compound; space group; functional; result
trigonal BaCs3Ge2Cl9; P-3m1; r2SCAN + spin-orbit coupling; "valence spin splitting 0.00 meV; valence spin splitting coefficient α 0.00 eV Å; conduction split off energy 0.19 eV; conduction spin splitting 0.00 meV; conduction spin splitting coefficient α 0.00 eV Å"
MoTeSe; R3m; r2SCAN + spin-orbit coupling; "valence spin splitting 0.00 meV; valence spin splitting coefficient α 0.05 eV Å; conduction spin splitting 19 meV"
Cd5Ga2Se8; I-4m2; r2SCAN + spin-orbit coupling; "valence spin splitting 0.00 meV; conduction spin splitting 0.00 meV"
monoclinic SiP (silicon phosphide); C2/m; r2SCAN + spin-orbit coupling; "valence spin splitting 0.00 meV; valence spin splitting coefficient α 0.00 eV Å; conduction spin splitting 0.00 meV; conduction spin splitting coefficient α 0.00 eV Å"
monoclinic NbAg3Cl2F6; C2/m; r2SCAN + spin-orbit coupling; "valence spin splitting 0.00 meV; valence spin splitting coefficient α 0.00 eV Å; conduction spin splitting 0.00 meV; conduction spin splitting coefficient α 0.00 eV Å"
triclinic C13H28N2O13; P1; r2SCAN + spin-orbit coupling; "valence spin splitting 0.00 meV; conduction spin splitting 0.00 meV"
orthorhombic BiYSiO5; Pbca; r2SCAN + spin-orbit coupling; "valence spin splitting 0.00 meV; valence spin splitting coefficient α 0.00 eV Å; conduction spin splitting 0.00 meV; conduction spin splitting coefficient α 0.00 eV Å"
Rb2Se; Pnma; r2SCAN + spin-orbit coupling; "valence spin splitting 0.00 meV; valence spin splitting coefficient α 0.00 eV Å; conduction spin splitting 0.00 meV; conduction spin splitting coefficient α 0.00 eV Å"